Computed values

Task: estimate the DD-PBE0 on HSE06 geometries result for interstitial Cu in monoclinic HfO2 in P21/c (charge 0, spin 1/2, about C1 symmetry, nucleus: Hf with 7 O at 2.08 to 2.26 Å and 1 Cu at 2.70 Å, 2.7 Å from the atom with the most spin) (remark: hardly checked against measurements for such a metal; this charge is never the stable one; the orbital term is left out, and may be large; the isotropic part lacks core polarization).
Answer: isotropic component of the ¹⁷⁷Hf hyperfine tensor -2.98 MHz and ¹⁷⁷Hf anisotropic hyperfine parameter b (A∥ = a + 2b) 4.02 MHz